Hf2N4Zr3(10-10) (space group P-3m1), 5.6 Å thin film
functional: HSE06
computed electronic band gap: 0.0 eV

CaIrLaSr2 (space group P4/mmm), neutral Sr-site vacancy (V_Sr), 30-atom supercell, elemental reference states
functional: HSE06
remark: doubtful: it includes the strain energy of another functional's geometry
ΔE_f: 1.3 eV

As7In8Sb (space group P-4m2), neutral As-site vacancy (V_As) (site 1 of 3), 32-atom supercell, elemental reference states
functional: r2SCAN
ΔE_f: 3.0 eV

Y2Cu2GeSn (space group P3m1), neutral Sn vacancy, 24-atom cell
functional: r2SCAN
mean radial shift ⟨Δr⟩ of the defect's first neighbours (negative if inward): -0.027 Å
greatest distance moved by any host atom: 0.323 Å

MgSeTe3Zn3 (space group Cm)
functional: HSE06
m_e*: 0.17 m0

BiO3Sb (space group P21)
functional: PBEsol
m_h* (harmonic average over directions): 1.313 m0

BaCu2Ni (space group R3m)
functional: LDA
average DOS within approximately ±0.2 eV of the Fermi level: 0.568 states/eV per atom
average Fermi velocity: 4.643 10⁵ m/s

Sc2In2Al2GaN7 (space group Cm)
functional: PBEsol
remark: doubtful: the cell and its end members may not have kept one structure
formation energy referenced to the Cm phases of Sc2In2Ga3N7 and Sc2In2Al3N7: 2.018 meV/atom

AuCMn2 (space group R-3m)
functional: PBEsol
average volume per atom: 12 Å^3/atom

Ti2Si3C5 (space group I-4m2), Ta substituting for Ti, 1 in 10
functional: r2SCAN
unit-cell parameter a: 3.165 Å
c: 22.88 Å
⟨d⟩ from the doped site to its 4 NNs: 2.032 Å
volume change per atom: 0.399 %

AsSc5Se5 (space group C2/m)
functional: PBEsol
incompressibility: 75 GPa

Hf2S4Se2Zr (space group P3m1), neutral native S interstitial (S_i), 36-atom supercell, elemental reference states
functional: LDA
remark: doubtful: it includes the strain energy of another functional's geometry
ΔE_f: 0.2 eV

Co2NiPd(1 0 0) (space group I-4m2), 3.6 Å thin film
functional: BLYP
remark: doubtful: it includes the strain energy of another functional's geometry
γ_surf: 1.5 J/m²

AuCu2Sn4, thin (0001)-oriented layer, thickness t ≈ 9 Å (ordered-cell indices), In substitution at the outermost Sn sites
functional: HSEsol
remark: doubtful
electron work function: 3.9 eV

Hf3Pt2Se10 (space group C2/m), ultrathin sheet, 1L
functional: r²SCAN+D3(BJ)
m_h* (harmonic average over directions): 0.432 m0

Ag2Cl6Zr(0001) (space group R-3), 17.5 Å thin film
functional: HSE06
mean nearest-neighbour distance: 2.513 Å
slab thickness d between the centres of the outermost atoms: 14.80 Å
min. internuclear distance: 2.402 Å

CdZn4S4Se (space group I-4m2), (100) surface, 5.8 Å film
functional: PBEsol
γ_surf: 0.5 J/m²

CsMoO3 (space group P21/m)
functional: LDA
computed electronic band gap: 0.6 eV

LaNiSiN (space group P4/nmm)
functional: vdW-DF2
average DOS within approximately ±0.4 eV of the Fermi level: 0.458 states/eV per atom

Fe2Si (space group P-3m1), Al substituting for Fe (next to 3 Fe and 5 Si), 1 in 24
functional: PBEsol+DMFT
maximum PM-phase persistent d-shell moment: 2.314 μ_B
max. d-shell μ_inst: 2.582 μ_B

AlCoIrTa (space group P4mm), Hf substituting for Ta (Hf_Ta), 1/8 substitution
functional: optB88-vdW
remark: doubtful: it includes the strain energy of another functional's geometry
ΔE_sub: -0.3 eV

Ge3NiSr (space group I4mm)
functional: PBEsol
lowest zone-center optical phonon frequency (negative if imaginary): 110.8 cm⁻¹

Fe2Ni7 (space group P-31m), neutral Ni-site vacancy (V_Ni) (next to 6 Fe and 6 Ni), 27-atom simulation cell
functional: r²SCAN+rVV10
average DOS within approximately ±0.4 eV of the Fermi level: 0.897 states/eV per atom
spin polarization near the Fermi level: -64.37 %
net magnetic moment of the simulation cell (spin only): 31.46 μ_B
maximum site-projected spin moment: 3.053 μ_B

Cd2MgO4Sn (space group Amm2), neutral Cd antisite on the Mg site (Cd_Mg), 32-atom supercell, elemental reference states
functional: rVV10
remark: doubtful: a label or description may not fit the structure that was computed
ΔE_f: 3.3 eV